Calculated properties

| compound | symmetry | case | theory | remark | result |
|---|---|---|---|---|---|
| gaseous RuCpEt(CO) | - | name: carbonyl(cyclopentadienyl)(ethyl)ruthenium | G0W0@ωB97X-D3(BJ)//ωB97X-D3(BJ) | not checked against measurements | binding energy of occupied level 13 counted down from the HOMO, degenerate levels counted once 14.8 eV; binding energy of occupied level 14 counted down from the HOMO, degenerate levels counted once 14.9 eV; binding energy of occupied level 15 counted down from the HOMO, degenerate levels counted once 15.8 eV; binding energy of occupied level 16 counted down from the HOMO, degenerate levels counted once 17.8 eV; binding energy of occupied level 17 counted down from the HOMO, degenerate levels counted once 17.9 eV; binding energy of occupied level 18 counted down from the HOMO, degenerate levels counted once 18.2 eV |
| zinc-blende GaP | F-43m | Zn on Ga's site next to a vacancy of P, charge +1, spin 1/2, about C3v symmetry, nucleus: Ga with 3 P at 2.32 Å, with the most spin, mean of 3 alike | HSE06 | this charge is never the stable one; the isotropic part lacks core polarization | isotropic hyperfine parameter a(⁶⁹Ga) 125 MHz; dipolar hyperfine coupling T(⁶⁹Ga) (A∥ = A_iso + 2T) 36.1 MHz |
| ligand dissociation Rh(CF3C(O)CC(CF3)O)(CO)2* → Rh(CO)2* + CF3C(O)CC(CF3)O* on the (100) facet of Rh | - | - | harmonic transition-state theory on rev-vdW-DF2 | this method missed its lab check on barriers; only an estimate, as no saddle converged | 200 °C forward rate constant, log10(k/s⁻¹) 7.0; 300 °C forward rate constant, log10(k/s⁻¹) 8.1; 400 °C forward rate constant, log10(k/s⁻¹) 8.8; log10 of the reverse reaction rate per site in s⁻¹ at unit coverages and 300 °C 3.7 |
| zinc-blende GaAs | - | Ga on the As site paired with As on the Ga site (GaAs–AsGa), charge -1, spin 1/2, about C3v symmetry, nucleus: As with 4 Ga at 2.45 to 2.46 Å, 3.93 Å from the atom with the most spin, mean of 6 alike | DD-PBE0 on HSE06 geometries | this charge is never the stable one | spin-up minus spin-down electron count in the atom's Voronoi cell 0.015 electrons |
| O dangling bond (backed by one Si) with added H near the interface of SiO2 on Si(111) | - | a-SiO2 side of interface 1, d = 4.2 Å | HSE06 | one site in one model; the defect moves or rebonds away from this site; its rebonding leaves an atom further out short of a bond; a lower structure may be missing; this method missed its lab check | H dissociation energy to an interstitial site 5.3 Å into a-SiO2, E_F at the silicon midgap (positive if bound) 1.92 eV; binding energy of H referenced to interstitial H (5.3 Å into the amorphous SiO2), Fermi energy at the CBM of Si, positive = bound 2.47 eV |
| amorphous Ga2O3 | - | O atom (bonded to 3 Ga; 2.48 Å from the defect) at interstitial H (charge +1; as a hydroxyl; nearest metals Ga at 2.3 Å, Ga at 2.6 Å, Ga at 2.7 Å, Ga at 2.7 Å and Ga at 2.9 Å) | LAK on r2SCAN geometries | such values missed their lab check; a learned potential made the glass | ¹⁷O quadrupole coupling constant (C_Q) 4.15 MHz |
| MgO | Fm-3m | Mg vacancy paired with substitutional N on the O site (VMg–NO), charge +1, Cs symmetry, atom: the defect's N, with 1 O and 1 Mg as neighbours | r2SCAN | - | single-atom spring constant k_max along the stiffest direction with all other atoms clamped 37.8 eV/Å²; on-site force constant along the intermediate principal axis (all other atoms fixed) 6.46 eV/Å²; lowest eigenvalue of the single-atom Hessian (all other atoms frozen) 4.51 eV/Å² |
| ZrO2 (polar orthorhombic Pca2₁) doped with Sc on 12.5% of the cation sublattice and charge-balanced by vacancies on 3.12% of O sites | - | (001) epitaxial film, biaxial strain of 0%, alloy modelled by one Zr28Sc4O62 SQS, spatially uniform switching via a tetragonal structure | r2SCAN+rVV10 | - | saddle-point volume per cation site 33.73 Å^3; calculated band gap E_g (at the transition state) 4.25 eV |
| InGaZnO4 | P2/m | substitutional N on the O site paired with substitutional Li on the Zn site (NO–LiZn), cation-ordered cell, O site with 2 Ga + 2 Zn neighbours and average bond length 2.03 Å, M = 1 μB at charge -1, M = 0 μB at charge -2 | HSE06 + one-dimensional multiphonon theory | the pair isn't bound at some charges; depends on where the coupling is taken; such values missed their lab check badly, and real capture can be far faster | direct NMP electron capture cross section, 300 K, charge state -1 1.3e-22 cm²; direct NMP electron capture cross section, 450 K, charge state -1 5.9e-21 cm²; nonradiative electron capture coefficient at 300 K, direct multiphonon emission, for a center initially in charge state -1 3e-15 cm³/s; local Arrhenius activation energy of the electron-capture cross-section σ_n at about 300 K, trap charge -1 before capture 0.29 eV |
| hydroxylated (-111) surface of monoclinic ZrO2 with 4.5 bridging OH groups per nm² | - | C atom (bonded to 2 H, N and C) of intact adsorbed BuNH2, θ = 0.75 nm⁻² | r2SCAN+rVV10 | a bond of the surface opens | C-H bond length (min) 1.09 Å; longest C–H bond 1.10 Å; d(C–N) 1.48 Å; d(C–C) 1.52 Å; height relative to the topmost heavy atom of the surface before adsorption 1.9 Å |
| splitting of CH3C* into CH3* + C* on Mo/Si mixed-terminated MoSi2(110) (tetragonal phase) | - | - | harmonic transition-state theory on rev-vdW-DF2 | this method missed its lab check on barriers | 200 °C forward rate constant, log10(k/s⁻¹) -6.1; 300 °C forward rate constant, log10(k/s⁻¹) -2.8; 400 °C forward rate constant, log10(k/s⁻¹) -0.5; log10 of the reverse reaction rate per site in s⁻¹ at unit coverages and 300 °C 5.0 |
| Si(100)-(2×1), with one H on each dimer atom | - | band of the Si-H stretch of SiH bonded to three Si (the 2nd highest in wavenumber of 3 such; 2 modes per cell) at the reacting site after the step Si-H* + Ir(acac)3 → Si-Ir(acac)2* + Hacac, 1.2 nm² cell | PBEsol | the product may have lower forms | mean length of the bonds involved in the stretch 1.502 Å |
| monoclinic HfO2 | P2_1/c | substitutional Ti on the Hf site paired with substitutional Ca on the Hf site (TiHf–CaHf), charge -1, spin 1/2, about C1 symmetry, nucleus: Hf with 7 O at 1.98 to 2.30 Å, 2.18 Å from the atom with the most spin | HSE06 | this charge is never the stable one | spin-up minus spin-down electron count in the atom's Voronoi cell -0.014 electrons; s-orbital spin population in the atom's PAW sphere -0.001 electrons; atomic p spin population ρ_p (PAW sphere) -0.001 electrons; atomic d spin population ρ_d (PAW sphere) -0.014 electrons |
| corundum (Al2O3) | - | interstitial H atom paired with substitutional Zr on the Al site (H_i–Zr_Al), charge -1, spin 1/2, about C1 symmetry, nucleus: O with 3 Al at 1.82 to 1.92 Å and 1 Zr at 2.07 Å, 2.07 Å from the atom with the most spin | r2SCAN on HSE06 geometries | in a test radical the isotropic part was over 25% off the all-electron value | isotropic part of the ¹⁷O hyperfine tensor -3.37 MHz; ¹⁷O anisotropic HFCC A_aniso (A∥ = A_iso + 2A_aniso) -4.77 MHz |
| In-Ga-O in the amorphous phase (In:Ga at. ratio 1:1) | - | O atom (bonded to 2 In and 1 Ga; 2.98 Å from the defect) at interstitial H (charge -1; as H on metal; nearest metals In at 1.8 Å, In at 2.2 Å, In at 2.5 Å, Ga at 3.0 Å and Ga at 3.2 Å) | r2SCAN | such values missed their lab check; a learned potential made the glass; usually not the lowest form at this charge | ¹⁷O quadrupole coupling constant (C_Q) 5.86 MHz; asymmetry parameter η of the electric field gradient tensor 0.22 |
| OH adsorbed on Mo(321) precovered with 1.2 C6H6 per nm² | - | 1.67 nm² cell | optB88-vdW//rev-vdW-DF2 | the same calculation in rev-vdW-DF2 missed its lab check on clean surfaces; the clean surface's cell may differ in width | shift in adsorption energy vs. the clean surface (positive if weaker) 0.06 eV |
| SiH3–Cl bond-breaking step SiH3Cl* → SiH3* + Cl* on Si-terminated t-WSi2(112) with 4.8 CH3 nm⁻² preadsorbed | - | simulation cell of 1.24 nm² in the surface plane | harmonic transition-state theory on r2SCAN+rVV10//rev-vdW-DF2 | the same calculation in rev-vdW-DF2 missed its lab check on clean surfaces' barriers; the barrier may be too high, as the path starts above the reactants' lowest state; the surface itself rearranges; the layer rearranges into a higher form than its reference, and a lower one may exist; DFT didn't follow the whole path | 200 °C forward rate constant, log10(k/s⁻¹) -6.8; 300 °C forward rate constant, log10(k/s⁻¹) -3.6; 400 °C forward rate constant, log10(k/s⁻¹) -1.4; log10 of the reverse reaction rate per site in s⁻¹ at unit coverages and 300 °C 1.0; log10 of the reactive sticking probability at 300 °C, assuming no blocking by the layer -17.1 |
| Si3N4 on polar GaN surfaces | - | Ga atom (bonded to 3 N at 1.87 to 1.89 Å and 1 H at 1.95 Å; bonded to the added H; 3.3 Å into the GaN from the interface at the N face (000-1) of GaN) at interstitial H (charge +1; 5.2 Å into the GaN from the interface at the N face (000-1) of GaN) in a stack | r2SCAN ΔSCF on HSE06 geometries | atoms' shifts narrowly missed their lab check; one small model of the interface | Ga 2p binding energy shift with respect to the same atom without the defect 1.24 eV |
| Ti3SiC2 | P6_3/mmc | substitutional Cd on the Ti site (CdTi), energetically preferred site among the inequivalent ones | optB86b-vdW on r2SCAN geometries | not checked against measurements | heat of solution of cadmium (references: bulk Cd and bulk Ti) 4.59 eV |
| Ru(C6H6)(chd) adsorbed on Ru(10-15) precovered with 5.9 CO per nm² | - | 1.69 nm² cell, chd: 1,3-cyclohexadiene | rev-vdW-DF2 | this method missed its lab check on clean surfaces; an adsorbate's ring lies on the surface, and has nearly left its metal; an adsorbed state may be short-lived | shift in adsorption energy vs. the clean surface (positive if weaker) 0.14 eV |
| oxygen vacancy near the interface between Al2O3 and Ga-terminated GaAs(001) | - | 1.3 Å into the amorphous Al2O3 from interface 2, the lower cation-terminated (001) face of GaAs against Al2O3, at a site bonded to 2 Al + 1 Ga | HSE06 | one site in one model; this method missed its lab check | isotropic hyperfine coupling constant A_iso of the 69Ga nucleus with the most spin density, charge state +1 2697.3 MHz |
| a single Co adatom at a B step (with a triangular microfacet) of Zr(0001) | - | - | transition-state theory on r2SCAN+rVV10 with PBEsol's prefactor | this method missed its lab check on barriers; functionals disagree on its spin; the slab's magnetism may be an artefact; only a scale, as the barrier is under 3 kT | step-edge diffusion hop rate per path along the lower side of the step at 250 °C 1.3e+11 s⁻¹; step-edge diffusion hop rate per path along the lower side of the step at 400 °C 2.5e+11 s⁻¹ |
| Ga-Zn-O in the amorphous phase (Ga:Zn at. ratio 1:5) | - | O atom (bonded to 1 Ga and 3 Zn; 2.75 Å from the defect) at an O vacancy holding one H (charge +1; as H on metal; the missing O was bonded to 2 Ga and 1 Zn; nearest metals Ga at 1.7 Å, Zn at 2.0 Å, Ga at 2.9 Å, Zn at 3.1 Å and Ga at 3.4 Å) | LAK on r2SCAN geometries | such values missed their lab check; a learned potential made the glass; the sign means little, as η is near 1 | ¹⁷O quadrupole coupling constant (C_Q) -2.02 MHz |
| cubic Y2O3 | - | O vacancy paired with substitutional Si on the Y site (VO–SiY), charge state +1, C1 symmetry | r2SCAN | - | ⟨d(Si–O)⟩ over 3 O neighbors of the defect Si 1.733 Å; total spin magnetic moment 0 μ_B |
| an O vacancy with added NH near the interface of amorphous La2O3 on amorphous SiO2 | - | 0.5 Å into the amorphous La2O3 from interface 1 | HISS | one site in one model; one charge is only metastable; the glass itself may hold the carrier; the same calculation in HSE06 missed its lab check | trap energy E_T − E_V for the 0/-1 transition, with respect to the a-La2O3 valence band 5.61 eV |
| bixbyite In2O3 | - | substitutional Zn on the In site paired with substitutional Mo on the In site (ZnIn–MoIn), charge +2, on the In site with 6 O at 2.13 to 2.23 Å, atom: Zn with 4 O at 1.96 to 2.14 Å, part of the defect | HSE06 ΔSCF on r2SCAN geometries | such values missed their lab check, which had only other elements | Zn 2p core-level binding energy shift relative to substitutional Zn on the In site in charge state -1 1.39 eV |
| gas-phase dissociative ionization e⁻ + TiPh(OMe)3 → Ti(OMe)3⁺ + Ph + 2 e⁻ | - | - | PBE0-D3(BJ)//ωB97X-D3(BJ) | not checked against measurements | 0 K thermochemical threshold energy 9.40 eV |
| wurtzite AlN | P63mc | Hf on Al's site next to O on N's site, charge +1, spin 1/2, about C1 symmetry, nucleus: Hf with 3 N at 1.99 to 2.10 Å and 1 O at 2.13 Å, part of the defect and with the most spin | HSE06 | hardly checked against measurements for such a metal; the orbital term is left out, and may be large; the isotropic part lacks core polarization | ¹⁷⁷Hf isotropic hyperfine parameter a_iso 186 MHz; dipolar ¹⁷⁷Hf hyperfine coupling constant T (A∥ = a_iso + 2T) 26.6 MHz |
| Si-N bond breaking by H2O (HF-assisted, aqueous, Si3N4 cluster model Si(NHSiH3)3-NH2) | - | associative pathway, 3 additional explicit waters, etchant concentration 1 mol/L | LC-ωPBE-D3(BJ)/SMD//B3LYP-D4 | this method missed its lab check; another of the molecules may react from a side branch more easily; ωB97M-V's Si-N barriers are far below those from measured etch rates | ΔG‡ at 25 °C (maximum rise in G from the reactants or any prior minimum) 46.7 kJ mol⁻¹; log10 of the Eyring rate constant per bond (s⁻¹) at 25 °C and 1 M etchant 4.6 |
| zinc-blende ZnS | F-43m | Zn vacancy paired with substitutional Mg on the Zn site (VZn–MgZn), minimum-energy geometry along the jump path | PBEsol | a rival form or path lies close; not checked against measurements | lowest principal value of the force dipole tensor at defect charge q = -2, Fermi level at the top of the valence band (positive when it dilates the crystal) -3.1 eV; middle principal elastic dipole moment at charge -2, Fermi level at VBM (sign convention: positive expands the crystal) -2.5 eV; largest principal value of the elastic dipole tensor in charge state -2 with the Fermi level at the VBM (positive for lattice expansion) -2.3 eV |
| thermal ALD of Ir on Ir(100) from IrCp(CO)2, then O2 | - | doses: 10 Pa for 2 s then 100 Pa for 10 s, with 5 s purges | a mean-field microkinetic model on optB88-vdW//rev-vdW-DF2 (worse than guessing on published processes) | this model missed its lab check; the precursor already loosens a ligand as it lands; the model has no sink for the precursor's carbon, so any that stays limits growth; self-limited growth | net Ir atom uptake per ALD cycle at 100 °C 4.8 atoms/nm²; net Ir atom uptake per ALD cycle at 200 °C 4.5 atoms/nm²; net Ir atom uptake per ALD cycle at 300 °C 4.8 atoms/nm² |
| an N vacancy with added H near the interface of h-BN on monolayer MoS2 | - | 1.8 Å into the h-BN from interface 1 | HSE06+D3(BJ) | one site in one model; includes a wider rearrangement of the stack; not checked against measurements | E_bind (free H atom reference, >0 = bound), E_F = E_VBM of single-layer MoS2 2.93 eV |